DFT results

* Mn2GaCr3O8 (No. 166): r²SCAN with spin–orbit coupling local orbital moment on Cr for spin quantisation along the c axis -0.025 μ_B, m_orb(Cr) for M ∥ a -0.024 μ_B
* C10H6N6O3 (No. 2): r²SCAN+rVV10 electron density-of-states effective mass 7.1 m_0, conduction band effective density of states Nc at 300 K 4.8e+20 cm⁻³, energy difference between the first and second conduction bands 0.02 eV, effective hole mass 11 m_0, density-of-states mass md* for holes 6.3 m_0, effective density of states for holes at T = 300 K 3.9e+20 cm⁻³
* Y3Zn2Ge4 (C2/m): DFT-r2SCAN 11 component of the elastic stiffness tensor in Voigt notation 115 GPa, 12 component of the elastic stiffness tensor in Voigt notation 67.9 GPa, 13 component of the elastic stiffness tensor in Voigt notation 40.8 GPa, 22 component of the elastic stiffness tensor in Voigt notation 163 GPa, 23 component of the elastic stiffness tensor in Voigt notation 48.5 GPa, 33 component of the elastic stiffness tensor in Voigt notation 160 GPa
* Li5Co3O8 (No. 12): r²SCAN+U energy above the hull (EAH) 11 meV per atom, density 4.46 g/cm3
* CH3NH3InI3 (No. 6): r²SCAN+rVV10 interband part of Im ε(ω) at a photon energy of 3 eV 1.9, interband part of Im ε(ω) at a photon energy of 5 eV 3.1
* VFe4Ir15 (No. 123): DFT-r2SCAN nearest-neighbour Fe–Ir distance 2.67 Å, shortest Ir–Ir bond length 2.67 Å, nearest-neighbour V–Ir distance 2.67 Å
* Cu4(PO4)3 (No. 2): DFT-r2SCAN magnetization M 0.00 μB per atom
* Dy5Au2Sb (No. 140): DFT-r2SCAN electric field gradient Vzz at Sb -5.85 ×10²¹ V/m², EFG asymmetry (Sb) 0.00, magnitude of the Sb quadrupole coupling constant 76.8 MHz, highest Sb NQR frequency 23.0 MHz
* YBiNi2O6 (No. 146): r²SCAN+U electron band mass 0.55 m_0
* ScCo4Sn (No. 216): DFT-r2SCAN small-sphere absorption in water over the 400–700 nm range 12 μm²/μm³, small-sphere absorption in water over the 700–1350 nm range 2.6 μm²/μm³
* InTi4N2S (No. 187): DFT-r2SCAN interband part of Im ε(ω) at a photon energy of 3 eV 12, interband part of Im ε(ω) at a photon energy of 5 eV 8.4
* TlCu2Te2 (No. 139): DFT-r2SCAN mean Bader charge on thallium atoms 0.50 e, mean Bader charge on copper atoms 0.23 e, mean Bader charge on tellurium atoms -0.48 e
* C11H11ClO3 (P21): r²SCAN+rVV10 electron effective mass along a 5.1 m_0, me* along b 8.2 m_0, effective electron mass in the c direction 27 m_0
* CoMn2SiO4 (Cm): r²SCAN+U mean Bader charge on cobalt atoms 0.46 e, mean Bader charge on manganese atoms 1.30 e, mean Bader charge on silicon atoms 3.30 e, mean Bader charge on oxygen atoms -1.59 e
* Cs2CdZnSb2 (Ibam): r²SCAN+rVV10 density of states at the Fermi energy including spin-orbit interaction 0.08 per eV per atom
* Rb2PaCl4F2 (No. 12): r²SCAN+rVV10 electron band mass 9.40 m_0